Ag3Sn4 (P-3m1) by LDA (VWN) (remark: doubtful: the average over energy may be far from the value at the Fermi level itself, and can even change the other way) → N(E) within ~0.2 eV of E_F 0.415 states/eV per atom